DFT results

Al4SbAs3 in P-43m
functional: r2SCAN+D3(BJ)
theoretical smallest direct gap: 1.069 eV